First-principles data

At the DFT-HSE06 level, substitutional Au (Au(Si)) in c-silicon (charge 0, spin 1/2, about C1 symmetry, nucleus: Au with 4 Si at 2.38 to 2.44 Å, part of the defect, 2.44 Å from the atom with the most spin) (remark: transition-metal guests' couplings missed their lab check; not the lowest state that a search found; the ground state is unsure; the orbital term is left out, and may be large) shows a ¹⁹⁷Au hyperfine A-tensor eigenvalue closest to zero of -7.07 MHz, an intermediate-magnitude principal value of the ¹⁹⁷Au hyperfine tensor of -42.6 MHz, an A(¹⁹⁷Au) principal value (largest in magnitude) of -80.5 MHz and a core-polarization part of the isotropic ¹⁹⁷Au hyperfine coupling of -4.11 MHz. At the DFT-HSE06 level, Au at the Zn position (Au(Zn)) in B4 zinc oxide (charge +2, spin 1/2, about Cs symmetry, nucleus: Au with 5 O at 2.01 to 2.31 Å, part of the defect, 2.31 Å from the atom with the most spin) (remark: transition-metal guests' couplings missed their lab check; the orbital term is left out, and may be large) shows a ¹⁹⁷Au hyperfine A-tensor eigenvalue closest to zero of -2.38 MHz, an intermediate-magnitude principal value of the ¹⁹⁷Au hyperfine tensor of -31.1 MHz, an A(¹⁹⁷Au) principal value (largest in magnitude) of -38.8 MHz and a core-polarization part of the isotropic ¹⁹⁷Au hyperfine coupling of -33.9 MHz.